MgAgF4 in P21/c, neutral F vacancy (3-fold site), 24-atom cell, from the pure elements by r2SCAN → formation enthalpy 2.10 eV
tetragonal ordered Ga0.5Al0.5Sb in P-4m2 by HSE06 → calculated max. energy gap near E_F 1.292 eV, calculated E_LUMO − E_HOMO 1.292 eV